First-principles data

AuGaSSe [I212121]; SevenNet-0 (machine-learned potential) (remark: doubtful: it relaxed to a cell whose proportions differ from the given one's by over 8%); volume: 23 Å³/atom
ordered Mg0.5Zn0.5O [#8], 56% unlike-species pairs, Cm ordering; HSE; calculated band gap: 3.7 eV [lab value: Mg0.5Zn0.5O (alloy): band gap 4.5 eV (film, metastable solid solution)]
MoS2Se2V [#187]; GGA-PBE; magnetic moment: 0.1 μB/atom
HfSi8Ta2Ti [#6], -3.6% (001) biaxial strain, out-of-plane dimension fixed; GGA-PBE; density of states within about 0.4 eV of the Fermi level: 0.386 states/eV per atom; energy relative to the unstrained cell: 53.77 meV/atom; mean in-plane stress, positive in tension: -17.23 GPa
Sc4AlInN6 [C2]; LDA (remark: doubtful: it includes the strain energy of another functional's geometry); formation energy: -1.8 eV/atom
CdS3SeZn3 [#160], (0001)-plane biaxial strain: +2%; GGA-PBEsol (remark: without LO-TO splitting); highest zone-center phonon: 292 cm-1
Cd3ZnS4 [P-43m], +1% biaxial strain in the (001) plane; GGA-PBEsol; lowest optical phonon at the zone centre (negative if imaginary): 53.77 cm⁻¹
ordered InP0.5As0.5 [#115]; r²SCAN; calculated band gap: 0.5 eV
BaHfO9Si3 [#188], (0001)-plane biaxial strain: +0.8%; mBJ; hole mass (harmonic mean over directions): 3.464 m_e
B8MnW [#10], in the CrMnB8 lattice; LDA; magnetic moment: 0.0 μB/atom
PtS7SeSn3 [#160], -0.5% [0001] uniaxial strain; GGA-PBEsol; hole mass (harmonic mean over directions): 0.860 m_e; energy relative to the unstrained cell: 0.172 meV/atom; uniaxial stress, positive in tension: -0.481 GPa
ordered Sn0.125Si0.375Ge0.5 [#38], (010)-plane biaxial strain: -1.2%; GGA-PBE; lattice constant a: 4.017 Å; lattice constant b: 8.202 Å; lattice constant c: 11.39 Å; density: 4.365 g/cm³; mean distance to the nearest neighbour: 2.444 Å; shortest distance from Sn to its first shell of neighbours: 2.568 Å